Computed values

| formula | case | functional | remark | ¹⁷O quadrupolar coupling constant C_Q [MHz] |
|---|---|---|---|---|
| a-In–Ga–Zn–O with cation ratio In:Ga:Zn = 1:1:4 | O atom (bonded to 1 In and 2 Zn; 3.07 Å from the defect) at an O vacancy (charge +2; the missing O was bonded to 1 In, 1 Ga and 2 Zn; nearest metals Zn at 2.6 Å, In at 2.6 Å, Ga at 2.7 Å, Zn at 2.8 Å and Ga at 3.2 Å) | LAK on r2SCAN geometries | such values missed their lab check; a learned potential made the glass | 5.03 |